{"compound": "ZnGa2GeN4", "space_group": "Pmm2", "method": "optPBE-vdW", "E_form [eV/atom]": -0.35}